Simulation summary

reaction Pt(MeCp)(CH3)3* → Pt(MeCp)(CH3)2* + CH3* on Si-terminated PtSi(011) (axes b < a < c) precovered with 3.8 N(CH3)2 per nm², slab area 1.58 × 10⁻¹⁴ cm² per cell / harmonic transition-state theory on rev-vdW-DF2 (remark: this method missed its lab check on clean surfaces' barriers; may be too fast, as any rise to the separated fragments isn't counted) / log10 kf(200 °C) in s⁻¹ 6.0 / log10 kf(300 °C) in s⁻¹ 7.1 / log10 kf(400 °C) in s⁻¹ 7.9 / log10(reaction probability per collision from the gas) at 300 °C, site blocking by the layer ignored -7.1
CHC(CF3)O(ads) → CC(CF3)O(ads) + H(ads) on the Ru(0001) surface / harmonic transition-state theory on rev-vdW-DF2 (remark: this method missed its lab check on barriers) / log10 kf(200 °C) in s⁻¹ 9.3 / log10 kf(300 °C) in s⁻¹ 10.0 / log10 kf(400 °C) in s⁻¹ 10.5 / log10(k_rev/s⁻¹) at 300 °C, per site at unit coverages 7.8
the reaction TiHNCl* → TiNCl* + H* on N/Ti-terminated TiN(100) / harmonic transition-state theory on rev-vdW-DF2 (remark: this method missed its lab check on barriers) / log10 kf(200 °C) in s⁻¹ -3.6 / log10 kf(300 °C) in s⁻¹ -0.6 / log10 kf(400 °C) in s⁻¹ 1.5 / log10(k_rev/s⁻¹) at 300 °C, per site at unit coverages 9.4
cleavage of bromine from surface-bound Al(CH3)Br2, with Al(CH3)Br and Br both staying adsorbed, on Al3Ti(110) terminated by aluminum / harmonic transition-state theory on optB88-vdW//rev-vdW-DF2 (remark: the same calculation in rev-vdW-DF2 missed its lab check on barriers) / log10 kf(200 °C) in s⁻¹ 11.1 / log10 kf(300 °C) in s⁻¹ 11.4 / log10 kf(400 °C) in s⁻¹ 11.6 / log10(k_rev/s⁻¹) at 300 °C, per site at unit coverages 12.3 / log10 of the reactive sticking coefficient at 300 °C 0.0